When the reaction CH2CCCHCHCHCO* → CH2CCCHCHCHC* + O* on Rh(211) is calculated with RPBE//rev-vdW-DF2, the intrinsic activation energy of the surface step, from the adsorbed reactant is 1.20 eV.

We ran optB88-vdW//rev-vdW-DF2 on the reaction Al(EtCp)(CH3)* → Al(CH3)* + (EtCp)* on Al/Ni-terminated NiAl(110) (remark: the same calculation in rev-vdW-DF2 missed its lab check) and found that its intrinsic activation energy of the surface step, from the adsorbed reactant is 0.44 eV.

We ran optB88-vdW//rev-vdW-DF2 on the carbon-depositing step CC(C)O* → CCO* + C* on the (10-15) face of ruthenium (remark: the same calculation in rev-vdW-DF2 missed its lab check) and found that its intrinsic activation energy of the surface step, from the adsorbed reactant is 0.80 eV.

We ran optB88-vdW//rev-vdW-DF2 on CH2CHCCH(ads) → CH2CHCC(ads) + H(ads) on the Mo(111) surface (remark: the same calculation in rev-vdW-DF2 missed its lab check) and found that its intrinsic activation energy of the surface step, from the adsorbed reactant is 0.39 eV and its apparent activation energy relative to the gas-phase reactant is -3.41 eV.

When Mo(NH3)F3* rearrangement to Mo(NH2)(HF)F2* over Mo/N-terminated β-Mo2N(001) is calculated with optB88-vdW//rev-vdW-DF2 (remark: the same calculation in rev-vdW-DF2 missed its lab check), the intrinsic activation energy of the surface step, from the adsorbed reactant is 1.15 eV.

When the reaction cod* → cyclo[CCH2CH2CHCHCH2CH2CH]* + H* on Ir(111) (cod: 1,5-cyclooctadiene) is calculated with RPBE//rev-vdW-DF2, the intrinsic activation energy of the surface step, from the adsorbed reactant is 0.22 eV and the apparent activation energy relative to the gas-phase reactant is 0.27 eV.

We ran r²SCAN+rVV10//rev-vdW-DF2 on the reaction CHNH* → CH* + NH* on Si-terminated hexagonal MoSi2(10-11) (remark: the same calculation in rev-vdW-DF2 missed its lab check; the barrier may be too low, as DFT didn't follow the whole path) and found that its intrinsic activation energy of the surface step, from the adsorbed reactant is 1.20 eV.

When the reaction Ti(CH3CH(CH2)CH3)(CH3)Cl2* → Ti(CH3C(CH2)CH3)(CH3)Cl2* + H* on Al-terminated γ-TiAl(110) is calculated with r²SCAN+rVV10//rev-vdW-DF2 (remark: the same calculation in rev-vdW-DF2 missed its lab check; the slab's lower magnetic state isn't used; further bonds break past the saddle), the intrinsic activation energy of the surface step, from the adsorbed reactant is 0.90 eV.

When F atom transfer from adsorbed PF2 to the Si-terminated NiSi2(111) surface, leaving PF* is calculated with r²SCAN+rVV10//rev-vdW-DF2 (remark: the same calculation in rev-vdW-DF2 missed its lab check), the intrinsic activation energy of the surface step, from the adsorbed reactant is 0.82 eV.

We ran r²SCAN+rVV10//rev-vdW-DF2 on SiHBr(ads) → SiH(ads) + Br(ads) on Si-terminated C54-phase TiSi2(111) (remark: the same calculation in rev-vdW-DF2 missed its lab check) and found that its intrinsic activation energy of the surface step, from the adsorbed reactant is 0.62 eV.